Relaxed structures from a DFT study of Al on Si's site next to As on Si's site in SiC (P63mc)

They can include metastable forms and reference structures, such as a clean host or a free molecule. Learned potentials proposed many of the starting structures, and made any amorphous part.

A periodic cell (AlAsC80Si78), relaxed in HSE06:
160
Lattice="-6.1455 10.6444 0 7.6819 -2.6611 -10.0561 -12.2911 -5.3222 0" pbc="T T T"
Si -4.597 2.668 -10.041
Si -1.544 2.667 -10.043
Si -3.072 5.312 -10.044
C -6.147 -5.321 -8.164
C -3.07 -5.321 -8.173
C -7.683 -2.659 -8.172
C -4.607 -2.657 -8.173
C -1.537 -2.66 -8.171
C 1.535 -2.66 -8.17
C 4.607 -2.663 -8.174
C -9.22 0 -8.171
C -6.149 0.002 -8.174
C -3.071 0.004 -8.175
C -0.001 0.001 -8.17
C 3.067 0.002 -8.175
C -10.755 2.66 -8.172
C -7.683 2.659 -8.174
C -4.618 2.656 -8.155
C -1.526 2.658 -8.154
C 1.537 2.661 -8.169
C -6.143 5.323 -8.175
C -3.072 5.332 -8.155
C -0.001 5.323 -8.171
Si -4.602 -6.211 -7.565
Si -6.145 -3.539 -7.565
Si 4.597 -0.892 -7.573
Si -3.071 -3.546 -7.54
Si -0.001 -3.549 -7.543
Si -7.683 -0.883 -7.545
Si -4.608 -0.877 -7.549
Si -1.538 -0.885 -7.543
Si 1.53 -0.888 -7.546
Si -9.217 1.774 -7.545
Si -6.148 1.774 -7.536
Si -3.072 1.778 -7.539
Si 0.001 1.774 -7.535
Si 3.07 1.776 -7.545
Si -7.675 4.433 -7.549
Si -4.608 4.435 -7.54
Si -1.538 4.435 -7.539
Si 1.534 4.435 -7.543
Si -3.078 7.096 -7.539
Si -0.003 7.094 -7.545
C -7.717 -6.227 -5.673
C -9.22 -3.547 -5.651
C -6.146 -3.518 -5.659
C -3.075 -3.547 -5.651
C -10.755 -0.886 -5.65
C -7.681 -0.884 -5.653
C -4.611 -0.874 -5.667
C -1.54 -0.886 -5.651
C 1.53 -0.889 -5.653
C -12.293 1.775 -5.651
C -9.217 1.776 -5.652
C -10.731 4.423 -5.66
C -7.674 4.43 -5.667
C -6.148 7.096 -5.651
C -6.149 1.774 -5.648
C -3.072 1.778 -5.648
C 0.002 1.773 -5.644
C -4.609 4.436 -5.649
C -1.535 4.438 -5.646
C -3.079 7.098 -5.648
As -6.157 -5.327 -5.014
Si -1.536 -2.659 -5.024
Si -7.7 -2.644 -5.017
Si -4.586 -2.629 -5.01
Si -9.219 0.001 -5.026
Si -6.144 0.005 -5.024
Si -3.073 0.007 -5.026
Si -0.007 0.001 -5.025
Si 3.042 0.008 -5.021
Si -10.751 2.639 -5.017
Si -7.678 2.662 -5.024
Si -4.61 2.662 -5.027
Si -1.536 2.663 -5.026
Si 1.532 2.664 -5.024
Si -9.181 5.328 -5.01
Si -6.142 5.321 -5.027
Si -3.074 5.319 -5.026
Si 0 5.319 -5.025
Si -4.616 7.982 -5.025
Si -1.545 7.957 -5.019
C -4.609 -2.578 -3.17
C -9.146 5.282 -3.17
C -9.237 -5.322 -3.142
C -10.755 -2.66 -3.14
C -7.681 -2.661 -3.141
C -12.288 0.001 -3.141
C -9.218 0 -3.143
C -6.153 0.01 -3.142
C -3.065 0.015 -3.142
C -0.006 -0.001 -3.14
C -13.836 2.646 -3.141
C -10.754 2.663 -3.141
C -7.677 2.651 -3.142
C -4.608 2.661 -3.142
C -1.533 2.666 -3.14
C -12.361 5.283 -3.133
C -6.129 5.322 -3.142
C -3.07 5.318 -3.141
C -7.684 7.982 -3.142
C -4.613 7.982 -3.142
Si -10.766 -4.435 -2.512
Si -7.705 -4.435 -2.506
Si -12.29 -1.772 -2.513
Si -9.217 -1.772 -2.511
Si -6.131 -1.764 -2.519
Si -3.081 -1.765 -2.52
Si -13.829 0.877 -2.512
Si -10.751 0.888 -2.511
Si -7.678 0.889 -2.513
Si -4.609 0.887 -2.516
Si -1.538 0.893 -2.514
Si -15.37 3.544 -2.513
Si -12.301 3.529 -2.506
Si -6.144 3.548 -2.516
Si -3.073 3.546 -2.514
Si -9.202 3.556 -2.518
Al -10.73 6.223 -2.488
Si -7.677 6.197 -2.519
Si -4.605 6.206 -2.514
Si -6.152 8.867 -2.513
C -10.755 -4.435 -0.622
C -12.29 -1.773 -0.62
C -9.216 -1.773 -0.622
C -6.142 -1.774 -0.623
C -13.827 0.887 -0.621
C -10.752 0.889 -0.622
C -7.681 0.888 -0.621
C -4.609 0.887 -0.623
C -1.536 0.888 -0.62
C -15.365 3.547 -0.624
C -6.146 3.549 -0.624
C -3.072 3.548 -0.621
C -12.292 3.551 -0.621
C -9.216 3.551 -0.623
C -13.826 6.207 -0.621
C -7.682 6.207 -0.621
C -4.608 6.209 -0.622
C -9.22 8.87 -0.623
C -6.146 8.87 -0.622
C -10.754 6.209 -0.524
Si -10.751 -2.66 -0.004
Si -7.675 -2.66 -0.005
Si -12.288 0.003 -0.003
Si -9.216 0.002 -0.001
Si -6.145 -0.003 -0.003
Si -3.075 -0.006 -0.008
Si -0.001 -0.003 -0.005
Si -13.828 2.664 -0.002
Si -10.75 2.667 -0.005
Si -7.685 2.664 -0.002
Si -4.614 2.661 -0.007
Si -1.536 2.661 -0.006
Si -15.362 5.321 -0.002
Si -6.15 5.323 -0.002
Si -3.074 5.323 -0.004
Si -7.686 7.98 -0.005
Si -4.611 7.983 -0.002

A periodic cell (AlAsC80Si78), relaxed in DD-r2SCAN (15.1% exact exchange):
160
Lattice="-6.1389 10.6328 0 7.6736 -2.6582 -10.0475 -12.2777 -5.3164 0" pbc="T T T"
Si -4.592 2.665 -10.033
Si -1.543 2.663 -10.034
Si -3.069 5.305 -10.035
C -6.14 -5.316 -8.158
C -3.067 -5.316 -8.166
C -7.675 -2.657 -8.165
C -4.603 -2.655 -8.166
C -1.536 -2.658 -8.164
C 1.533 -2.658 -8.164
C 4.601 -2.661 -8.168
C -9.21 0 -8.164
C -6.142 0.001 -8.167
C -3.068 0.004 -8.168
C -0.001 0.001 -8.163
C 3.064 0.001 -8.169
C -10.744 2.657 -8.165
C -7.675 2.656 -8.167
C 1.535 2.658 -8.162
C -6.136 5.317 -8.168
C -0.001 5.316 -8.164
C -4.613 2.653 -8.149
C -1.525 2.654 -8.147
C -3.069 5.326 -8.148
Si -4.598 -6.205 -7.559
Si -6.138 -3.536 -7.558
Si 4.592 -0.892 -7.566
Si -3.068 -3.543 -7.534
Si -0.001 -3.546 -7.536
Si -7.675 -0.883 -7.538
Si -4.604 -0.877 -7.542
Si -1.537 -0.884 -7.536
Si 1.528 -0.888 -7.539
Si -9.207 1.771 -7.538
Si -6.141 1.772 -7.53
Si -3.069 1.775 -7.532
Si 0 1.771 -7.529
Si 3.066 1.773 -7.538
Si -7.667 4.427 -7.542
Si -4.603 4.429 -7.533
Si -1.537 4.429 -7.532
Si 1.532 4.43 -7.536
Si -3.075 7.088 -7.532
Si -0.003 7.086 -7.539
C -7.71 -6.221 -5.669
C -6.139 -3.515 -5.655
C -4.606 -0.874 -5.662
C -10.719 4.417 -5.655
C -7.666 4.424 -5.662
C -9.21 -3.544 -5.646
C -3.071 -3.544 -5.646
C -10.743 -0.885 -5.645
C -7.674 -0.884 -5.648
C -1.538 -0.885 -5.646
C 1.528 -0.889 -5.648
C -12.28 1.773 -5.646
C -9.208 1.773 -5.648
C -6.142 1.772 -5.643
C -3.069 1.775 -5.643
C 0.001 1.771 -5.639
C -4.604 4.43 -5.644
C -1.534 4.432 -5.641
C -6.141 7.087 -5.647
C -3.076 7.09 -5.643
As -6.15 -5.322 -5.008
Si -1.535 -2.657 -5.019
Si -7.693 -2.642 -5.013
Si -4.581 -2.627 -5.005
Si -9.209 0 -5.022
Si -6.137 0.005 -5.02
Si -3.07 0.006 -5.022
Si -0.007 0 -5.021
Si 3.039 0.008 -5.016
Si -10.74 2.635 -5.013
Si -7.67 2.659 -5.02
Si -4.605 2.658 -5.023
Si -1.535 2.659 -5.022
Si 1.53 2.66 -5.02
Si -9.171 5.322 -5.004
Si -6.135 5.315 -5.022
Si -3.071 5.312 -5.022
Si -0.001 5.312 -5.021
Si -1.544 7.947 -5.015
Si -4.611 7.972 -5.021
C -4.604 -2.576 -3.167
C -9.137 5.276 -3.167
C -9.227 -5.317 -3.14
C -10.743 -2.658 -3.138
C -7.674 -2.659 -3.139
C -12.275 0 -3.138
C -9.208 0 -3.14
C -6.146 0.009 -3.14
C -3.063 0.014 -3.139
C -0.007 -0.001 -3.138
C -13.821 2.643 -3.138
C -7.669 2.647 -3.139
C -10.743 2.659 -3.139
C -4.603 2.658 -3.14
C -1.531 2.663 -3.138
C -12.347 5.277 -3.129
C -6.123 5.316 -3.14
C -3.067 5.312 -3.139
C -7.676 7.973 -3.139
C -4.608 7.973 -3.139
Si -10.755 -4.431 -2.51
Si -7.696 -4.43 -2.504
Si -12.277 -1.771 -2.51
Si -9.208 -1.771 -2.509
Si -6.124 -1.763 -2.517
Si -3.078 -1.764 -2.518
Si -13.815 0.876 -2.509
Si -10.74 0.886 -2.509
Si -7.67 0.887 -2.511
Si -4.605 0.886 -2.514
Si -1.536 0.891 -2.512
Si -15.354 3.54 -2.511
Si -12.288 3.525 -2.504
Si -6.138 3.544 -2.514
Si -3.07 3.542 -2.512
Si -9.192 3.553 -2.516
Al -10.718 6.216 -2.486
Si -7.67 6.19 -2.517
Si -4.6 6.199 -2.512
Si -6.146 8.857 -2.511
C -10.744 -4.431 -0.621
C -12.277 -1.772 -0.62
C -9.207 -1.772 -0.622
C -6.135 -1.772 -0.623
C -13.812 0.885 -0.621
C -10.741 0.887 -0.622
C -7.673 0.886 -0.621
C -4.605 0.886 -0.623
C -1.535 0.886 -0.62
C -15.349 3.543 -0.624
C -12.279 3.546 -0.62
C -9.206 3.547 -0.622
C -6.139 3.545 -0.623
C -3.069 3.544 -0.62
C -13.811 6.199 -0.62
C -7.674 6.2 -0.621
C -4.604 6.202 -0.621
C -9.21 8.859 -0.623
C -6.14 8.859 -0.621
C -10.742 6.202 -0.525
Si -10.74 -2.658 -0.004
Si -7.667 -2.657 -0.005
Si -12.275 0.002 -0.003
Si -9.206 0.001 0
Si -6.139 -0.004 -0.003
Si -3.073 -0.007 -0.007
Si -0.001 -0.003 -0.004
Si -13.813 2.66 -0.002
Si -10.739 2.663 -0.004
Si -7.677 2.66 -0.002
Si -4.609 2.658 -0.007
Si -1.535 2.658 -0.006
Si -15.346 5.314 -0.002
Si -6.144 5.317 -0.002
Si -3.071 5.317 -0.004
Si -7.678 7.971 -0.005
Si -4.606 7.974 -0.002

A periodic cell (AlAsC80Si78), relaxed in r2SCAN:
160
Lattice="-6.1557 10.662 0 7.6947 -2.6655 -10.0772 -12.3115 -5.331 0" pbc="T T T"
Si -4.604 2.672 -10.063
Si -1.548 2.671 -10.064
Si -3.078 5.319 -10.065
C -6.157 -5.331 -8.182
C -3.075 -5.33 -8.191
C -7.696 -2.664 -8.19
C -4.615 -2.662 -8.19
C -1.54 -2.665 -8.188
C 1.538 -2.665 -8.188
C 4.614 -2.668 -8.192
C -9.235 0 -8.189
C -6.159 0.001 -8.191
C -3.077 0.004 -8.192
C -0.001 0.001 -8.188
C 3.072 0.001 -8.193
C -10.774 2.664 -8.19
C -7.696 2.663 -8.191
C -4.626 2.66 -8.173
C -1.53 2.662 -8.171
C 1.539 2.665 -8.187
C -6.153 5.331 -8.193
C -3.078 5.34 -8.172
C -0.001 5.331 -8.188
Si -4.61 -6.222 -7.581
Si -3.077 -3.552 -7.556
Si -0.001 -3.555 -7.559
Si -6.155 -3.545 -7.581
Si -7.696 -0.885 -7.56
Si -4.616 -0.879 -7.564
Si -1.541 -0.887 -7.558
Si 1.532 -0.89 -7.562
Si 4.605 -0.895 -7.589
Si -9.233 1.776 -7.561
Si -6.158 1.777 -7.552
Si -3.078 1.78 -7.554
Si 0 1.776 -7.551
Si 3.074 1.778 -7.561
Si -7.688 4.44 -7.564
Si -4.616 4.441 -7.555
Si -1.541 4.442 -7.554
Si 1.536 4.442 -7.559
Si -3.083 7.107 -7.555
Si -0.003 7.105 -7.561
C -7.734 -6.24 -5.687
C -9.236 -3.554 -5.663
C -3.08 -3.553 -5.663
C -6.156 -3.52 -5.672
C -10.773 -0.888 -5.662
C -7.695 -0.886 -5.665
C -4.619 -0.876 -5.679
C -1.542 -0.888 -5.663
C 1.532 -0.891 -5.665
C -12.314 1.777 -5.662
C -9.233 1.778 -5.664
C -6.159 1.776 -5.66
C -3.078 1.78 -5.66
C 0.001 1.776 -5.656
C -10.745 4.428 -5.673
C -7.687 4.436 -5.679
C -4.617 4.442 -5.661
C -1.538 4.444 -5.658
C -6.158 7.107 -5.663
C -3.085 7.109 -5.66
As -6.167 -5.336 -5.022
Si -1.539 -2.664 -5.034
Si -7.714 -2.649 -5.027
Si -4.594 -2.634 -5.019
Si -9.234 0 -5.037
Si -6.154 0.005 -5.035
Si -3.078 0.006 -5.037
Si -0.007 0 -5.035
Si 3.046 0.008 -5.031
Si -10.769 2.642 -5.027
Si -7.691 2.666 -5.034
Si -4.618 2.665 -5.037
Si -1.539 2.667 -5.036
Si 1.534 2.667 -5.035
Si -9.196 5.337 -5.019
Si -6.152 5.329 -5.037
Si -3.08 5.327 -5.036
Si -0.001 5.327 -5.035
Si -4.623 7.994 -5.035
Si -1.548 7.968 -5.029
C -4.616 -2.584 -3.176
C -9.162 5.291 -3.176
C -9.253 -5.332 -3.149
C -10.773 -2.665 -3.147
C -7.695 -2.666 -3.148
C -12.309 0 -3.148
C -9.233 0 -3.15
C -6.163 0.009 -3.149
C -3.071 0.014 -3.149
C -0.007 -0.001 -3.147
C -13.859 2.65 -3.148
C -10.772 2.666 -3.148
C -7.69 2.655 -3.149
C -4.616 2.665 -3.149
C -1.536 2.67 -3.147
C -12.381 5.292 -3.134
C -6.139 5.33 -3.149
C -3.075 5.326 -3.148
C -7.697 7.995 -3.149
C -4.621 7.995 -3.149
Si -10.784 -4.443 -2.517
Si -7.718 -4.442 -2.511
Si -12.31 -1.776 -2.518
Si -9.233 -1.776 -2.516
Si -6.14 -1.768 -2.524
Si -3.087 -1.769 -2.526
Si -13.852 0.878 -2.517
Si -10.769 0.888 -2.516
Si -7.691 0.89 -2.518
Si -4.617 0.889 -2.521
Si -1.541 0.893 -2.519
Si -15.396 3.55 -2.518
Si -12.322 3.534 -2.511
Si -9.217 3.562 -2.524
Si -6.154 3.553 -2.521
Si -3.078 3.551 -2.52
Al -10.747 6.233 -2.494
Si -7.691 6.207 -2.524
Si -4.613 6.216 -2.519
Si -6.163 8.881 -2.518
C -10.773 -4.443 -0.623
C -12.31 -1.776 -0.622
C -9.232 -1.777 -0.624
C -6.152 -1.777 -0.625
C -13.85 0.888 -0.623
C -10.771 0.89 -0.624
C -7.694 0.889 -0.623
C -4.617 0.888 -0.625
C -1.539 0.889 -0.622
C -15.391 3.553 -0.626
C -12.313 3.556 -0.622
C -9.231 3.557 -0.624
C -6.156 3.554 -0.625
C -3.078 3.553 -0.622
C -13.849 6.217 -0.622
C -7.695 6.217 -0.623
C -4.616 6.219 -0.623
C -9.235 8.884 -0.625
C -6.156 8.884 -0.623
C -10.772 6.219 -0.527
Si -10.77 -2.665 -0.003
Si -7.688 -2.665 -0.004
Si -12.309 0.002 -0.003
Si -9.232 0.001 0
Si -6.156 -0.004 -0.002
Si -3.081 -0.007 -0.007
Si -0.001 -0.003 -0.004
Si -13.851 2.668 -0.001
Si -10.768 2.671 -0.004
Si -7.698 2.668 -0.002
Si -4.622 2.665 -0.007
Si -1.539 2.665 -0.005
Si -15.388 5.329 -0.001
Si -6.16 5.331 -0.002
Si -3.08 5.332 -0.004
Si -7.699 7.993 -0.005
Si -4.619 7.995 -0.002
